According to B3LYP-D4/C-PCM, the second transition state in the aqueous oxidation of the Cd-S bond of Cd(OH)(H2O)2-SH (a cluster model of CdS) by H2O2 (3 further explicit waters, etchant at 1 mol/L, multistep oxidation; at this point: S-O forms, Cd-S breaks, O-O breaks and H transfer) has an internuclear distance of the scissile Cd–S bond to the leaving group of 2.598 Å and an imaginary frequency (absolute value) of 444 cm^-1.